When Ba2Rh2Sn (space group C2/c) is calculated with r2SCAN, the σ_abs/V for a small spherical nanoparticle in water at λ = 400–700 nm is 17 μm²/μm³ and the σ_abs/V for a small spherical nanoparticle in water at λ = 700–1350 nm is 4.9 μm²/μm³.

We ran r2SCAN on ScIrAl (space group P-62m) and found that its σ_abs/V for a small spherical nanoparticle in water at λ = 400–700 nm is 13 μm²/μm³ and its σ_abs/V for a small spherical nanoparticle in water at λ = 700–1350 nm is 5.5 μm²/μm³.

When Ba2CaIn3Sn4 (space group P-4m2) is calculated with r2SCAN, the σ_abs/V for a small spherical nanoparticle in water at λ = 400–700 nm is 16 μm²/μm³ and the σ_abs/V for a small spherical nanoparticle in water at λ = 700–1350 nm is 6.4 μm²/μm³.

We ran r2SCAN on CaNiGeSi (space group Cmcm) and found that its σ_abs/V for a small spherical nanoparticle in water at λ = 400–700 nm is 19 μm²/μm³ and its σ_abs/V for a small spherical nanoparticle in water at λ = 700–1350 nm is 9.3 μm²/μm³.

When PdSe2 (space group Pnnm) is calculated with r2SCAN, the σ_abs/V for a small spherical nanoparticle in water at λ = 400–700 nm is 23 μm²/μm³ and the σ_abs/V for a small spherical nanoparticle in water at λ = 700–1350 nm is 9.8 μm²/μm³.

When ThBi2 (space group P4/nmm) is calculated with r2SCAN+rVV10, the σ_abs/V for a small spherical nanoparticle in water at λ = 400–700 nm is 12 μm²/μm³ and the σ_abs/V for a small spherical nanoparticle in water at λ = 700–1350 nm is 7.4 μm²/μm³.

When La2Pt3 (space group Fdd2) is calculated with r2SCAN, the σ_abs/V for a small spherical nanoparticle in water at λ = 400–700 nm is 14 μm²/μm³ and the σ_abs/V for a small spherical nanoparticle in water at λ = 700–1350 nm is 5.1 μm²/μm³.

We ran r2SCAN on Ba3Ag4Au4 (space group Immm) and found that its σ_abs/V for a small spherical nanoparticle in water at λ = 400–700 nm is 32 μm²/μm³ and its σ_abs/V for a small spherical nanoparticle in water at λ = 700–1350 nm is 7.3 μm²/μm³.